MoPtCu [P-6m2] by BLYP -> E_f -0.1 eV/atom
ScMnNiPt [F-43m] by MS2 -> E_f -0.6 eV/atom
cubic K2TaRuO6 [Fm-3m] by SCAN (remark: not the ground state; doubtful: it includes the strain energy of another functional's geometry) -> E_f -2.1 eV/atom
monoclinic CaInAlCl2F4 [C2] by r²SCAN -> E_f -3.0 eV/atom
tetragonal Nb2Te [P4/nmm] by r2SCAN+D3(BJ) -> E_f -0.3 eV/atom
MgZnSi [F-43m] by AM05 -> E_f 0.0 eV/atom
monoclinic Na2CoSnO4 [P2/m] by optB86b-vdW (remark: doubtful: it includes the strain energy of another functional's geometry) -> E_f -1.6 eV/atom
tetragonal Au2HgGeTe4 [I-42m] by AM05 (remark: doubtful: it includes the strain energy of another functional's geometry) -> E_f -0.1 eV/atom
hexagonal TiMo2AlC2 [P63/mmc] by r2SCAN+SOC -> E_f -0.6 eV/atom
monoclinic In2BNP2 [Cm] by RPA@r2SCAN -> E_f -0.1 eV/atom
orthorhombic trilithium niobate [Imm2] by r²SCAN -> E_f -2.4 eV/atom
trigonal La4Sb2S3 [P-3m1] by LDA (remark: doubtful: it includes the strain energy of another functional's geometry) -> E_f -1.7 eV/atom